| Formula | Space group | Theory | Result | expt. |
|---|---|---|---|---|
| tetragonal NiIr14 | P42/mnm | r2SCAN | density 21.13 g/cm³; energy above competing phases 409 meV/atom; cohesive energy 6.55 eV/atom; states at Fermi level 1.46 per eV per atom | - |
| tetragonal NaPrMo2O8 | I-4 | r2SCAN | density 4.93 g/cm³; energy above competing phases -41 meV/atom | - |
| orthorhombic Mg2ZnTe3 | Cmc21 | r2SCAN | density 4.30 g/cm³; energy above competing phases 12 meV/atom; cohesive energy 2.83 eV/atom | - |
| tetragonal Li4IrO4 | I4/m | r2SCAN | density 5.03 g/cm³; energy above competing phases 24 meV/atom; cohesive energy 4.44 eV/atom | - |
| Co3Al3Si4 | Im-3m | PBEsol | density 4.74 g/cm³; energy above competing phases 1 meV/atom; states at Fermi level 0.29 per eV per atom | - |
| hexagonal MgCu3 | P63/mmc | r2SCAN | density 6.47 g/cm³; energy above competing phases 32 meV/atom; cohesive energy 3.41 eV/atom; states at Fermi level 0.33 per eV per atom | - |
| Cu2MgSiSe4 | Pmn21 | r2SCAN+rVV10 | density 4.74 g/cm³; energy above competing phases 22 meV/atom; cohesive energy 3.84 eV/atom | density = 4.676 g/cm³ (orthorhombic, single crystal, calculated from X-ray cell) |
| tetragonal magnesium silver antimonide (MgAgSb) | I-4c2 | r2SCAN | density 6.26 g/cm³; energy above competing phases 22 meV/atom | - |
| chalcopyrite copper aluminum diselenide | - | r2SCAN | density 4.77 g/cm³; energy above competing phases -37 meV/atom; cohesive energy 3.89 eV/atom | density = 4.7 g/cm³ (chalcopyrite) |
| tetragonal SrAu2S2 | I41/amd | r2SCAN | density 7.42 g/cm³; energy above competing phases 2 meV/atom; cohesive energy 3.96 eV/atom | - |
| cubic SmAg4Cd | F-43m | r2SCAN | density 9.52 g/cm³; energy above competing phases -6 meV/atom; states at Fermi level 0.48 per eV per atom | - |
| D0a TaNi3 | - | r2SCAN+rVV10 | density 12.48 g/cm³; energy above competing phases -70 meV/atom; cohesive energy 6.11 eV/atom; states at Fermi level 0.59 per eV per atom | - |